Computed values

crystal; symmetry; theory; σSH (HSE06) [ħ/e S/cm]; collinear spin Hall conductivity from HSE06 with spins parallel to the spin current [ħ/e S/cm]
AlBiGeO6; P312, No. 149; HSE06, intrinsic part, bands filled at 300 K; 2; 1